Simulation summary

At the HSE06 hybrid DFT level, Ta2AsP (Pc) (remark: doubtful: it includes the strain energy of another functional's geometry) shows a mixing enthalpy with respect to I41md TaAs and I41md TaP of 19.89 meV/atom.